AM05 gives Ta2NbWO8 (No. 12) a mean density of states in a window of roughly ±0.4 eV centred on EF of 0.454 states/eV per atom. GW (G0W0 from PBE) gives InAlSb2 (R3m) a calculated Eg (direct) of 0.787 eV. PBE0@PBE predicts that a freestanding sheet of calcium hydride iodide (on the lattice of CaHBr) has a calculated band gap Eg of 5.32 eV. rev-vdW-DF2 gives a sheet of ZrSnSe2Te2 (remark: doubtful) a work function of 5.33 eV. PBE+D3(BJ) predicts that AlB5P6 (Amm2) has a mass density of 2.263 g/cc, a nearest-neighbor distance averaged over all atoms of 1.882 angstrom, a lattice parameter a of 6.826 angstrom, a b-axis lattice constant of 3.279 angstrom, a c of 17.50 angstrom and an average P-site bond length (first coordination sphere) of 1.879 angstrom. GGA-PBE gives PbGe2Te3 (P-3m1) (+0.5% biaxial strain in the (0001) plane) an E_strained − E_unstrained of 0.312 meV/atom and an average in-plane normal stress (+ tensile, − compressive) of 0.374 GPa. GGA-PBE predicts that LiPS3 (No. 12) (-1% uniaxial strain along [010]) has a calculated Eg (direct) of 2.081 eV. GGA-PBE predicts that Hg3S2Se (No. 156) (remark: without LO-TO splitting) has a top zone-centre optical mode of 253 1/cm. GGA-PBE gives WTiO4 (C2/m) a volume of 11.9 Å^3/atom. PW91 predicts that BaCaF4 (No. 123) (+3% biaxial strain in the (001) plane, other dimensions held) has a calculated Eg (direct) of 6.370 eV. GGA-PBEsol gives a freestanding sheet of MoReS3Se a mean density of states in a window of roughly ±0.2 eV centred on EF of 0.470 states/eV per atom. DFT-LDA predicts that SnGe (P63mc) (-2.4% uniaxial strain along [0001]) has a volume of 26.8 Å^3/atom.